Simulation summary

r2SCAN+rVV10 shifted to the HSE06 gap predicts that AgInMgSe3 (Cm, monoclinic) has a b-axis refractive index at 589 nm of 2.62, a refractive index n at 3° from [100] (λ = 589 nm) of 2.72 and a 589 nm index of refraction with vibration direction nearly normal to (001) of 2.79.
r²SCAN predicts that AgCa3Pd3 (Cmcm, orthorhombic) has a volume-normalised absorption cross-section of a small spherical particle in water over 400–700 nm of 30 μm²/μm³ and a volume-normalised absorption cross-section of a small spherical particle in water over 700–1350 nm of 7.2 μm²/μm³.
r²SCAN predicts that Rh2Sn2Ti (Pmmn, orthorhombic) has a crystal density of 8.87 g/cm3.
r²SCAN gives AuCaLa2 (Cmcm, orthorhombic) a ħω_p (intraband, unscreened) of 2.36 eV, a lowest principal unscreened plasma frequency of 1.77 eV, a lowest plasmon excitation energy of 10.96 eV, a localised surface plasmon Q factor (−ε_1/ε_2) for 633 nm light of 0.56, a solar energy absorption of an opaque layer of 38 % and a visible light transmittance of a 10 nm film of 33 %.